Simulation summary

With r2SCAN meta-GGA, we obtain for 3c-Fe7Se8 a Curie temperature of 677 K, a TMF of 970 K, a Curie–Weiss θ of -627 K, a magnon band width of 226 meV, a magnon stiffness constant D of 1720 meV Å² and an exchange stiffness of 10 pJ/m. When it is measured, the Curie temperature is 189 °C (hexagonal 3C).